{"formula": "aqueous [AsO3(H3SiO4)]²⁻", "case": "tetrahedral, singlet, ligand bound by 1 O, protonated at O ×3; ligand, in any protonation state: silicate", "xc": "B3LYP-D4/C-PCM with no outer waters", "As–ligand bond length (O donor) [Å]": 1.844, "d_min(As=O) [Å]": 1.669, "longest As–oxo bond length [Å]": 1.691}